First-principles data

When GeMoO4 [C2/m] (temperature: 300) is calculated with Boltzmann equation in the hybrid HSE06 (remark: without scattering by spins), the direction-averaged lattice thermal conductivity κ_lat at 300 K from the HSE06 phonon BTE is 28.84 W m-1 K-1, the HSE06 Boltzmann-transport lattice thermal conductivity κ_l along the poorest-conducting direction at 300 K is 24.10 W m-1 K-1 and the ratio of κ_L along the most conductive direction to that along the least conductive at 300 K (Boltzmann transport, HSE06) is 1.32.